Calculated properties

crystal; space group; system; theory; remark; result
Mg2AlB6; R-3m; -; HSE06; doubtful: it includes the strain energy of another functional's geometry; energy relative to the composition-weighted average of AlB2 and MgB2 in their P6/mmm forms -32.95 meV per atom
hcp Co; P63/mmc; +1% uniaxial strain along [1-100]; GGA-PBEsol; doubtful; average vF 3.458 10⁵ m/s